Calculations on one Ar atom in amorphous InGaZnO4 network (most stable site in a single supercell, center 1.24 Å from the nearest unperturbed host atom, shortest guest–host distance d(Ar–O) = 2.67 Å, static) with r2SCAN+rVV10 (remark: a learned potential made the glass; bonds of the glass change) yield a q_Bader(Ar) of -0.03 e, a largest shift in position of a host atom of 1.48 Å, a strain energy of the glass network of 0.42 eV and a strain energy remaining after removal of the gas of 0.06 eV. With r²SCAN, we obtain for an extra Ar atom in amorphous TaN (in one cell, at the highest saddle of the easiest endless path, with nearby atoms Ta 2.41, Ta 2.43, N 2.45, Ta 2.47, N 2.48, N 2.56, Ta 2.57, N 2.60 Å away) (remark: a learned potential made the glass) a q_Bader(Ar) of -0.15 e, an approximate volume change per added Ar atom of 20.4 Å3 and a max. displacement u_max of the host atoms (reached by N) of 2.10 Å. Calculations on the bound Ar–vacancy pair, with the vacancy on the Ti site, in titanium aluminum carbide Ti2AlC in P6_3/mmc (Ar coordinated by 5 Ti and 7 Al, one Al displaced from its lattice site onto the Ti sublattice) with r²SCAN yield an Ar Bader charge of -0.26 e and a Bader atomic volume of argon of 19.3 Å3. With r2SCAN+rVV10, we obtain for one Ar atom in amorphous MgSiO3 network (at one cell's bottleneck, in a ring of 3 Mg, 3 Si and 6 O atoms, centred 2.03 Å from the nearest atom of the undisturbed glass, closest contact Ar to O 2.60 Å, at the transition state) (remark: a learned potential made the glass; bonds of the glass change; one of the path's saddles is unconfirmed, so the barrier may be too low; a lower path may be missing) a q_Bader(Ar) of -0.06 e, a largest shift in position of a host atom of 1.96 Å and a strain energy of the glass network of 2.92 eV.